| Formula | Space group | System | Method | Remark | Result |
|---|---|---|---|---|---|
| Ag2MnSiSe4 | Pmn21 | - | r2SCAN+rVV10 | - | Ag root mean square displacement (1D RMSD) at 0 K 0.057 Å; Mn root mean square displacement (1D RMSD) at 0 K 0.055 Å; Si root mean square displacement (1D RMSD) at 0 K 0.050 Å; Se root mean square displacement (1D RMSD) at 0 K 0.048 Å |
| MnAu4 | I4/m | - | r2SCAN meta-GGA | without LO-TO splitting | highest-frequency Γ mode without LO–TO splitting 159 cm⁻¹ |
| Cs2CoFeS4 | Fddd | temperature: 300 K | r2SCAN+rVV10 | These force constants put the top of the spectrum at 387 cm⁻¹, where frozen waves give 444, so the fit is doubtful | frequency at 50% cumulative lattice thermal conductivity 39 cm⁻¹; frequency at 90% cumulative lattice thermal conductivity 170 cm⁻¹ |
| L21 DyCu2In | - | - | r2SCAN meta-GGA | - | plasma frequency ωp 5.0 eV; ⟨v_F²⟩^(1/2) 0.72 ×10⁶ m/s; logarithmic average phonon frequency ω_log 11 meV; Allen–Dynes root-mean-square phonon frequency ω2 13 meV; EPC constant λ × second moment of the phonon energy ⟨ω²⟩ 54 meV²; energy below which phonons contribute 50% of the EPC constant λ 11 meV |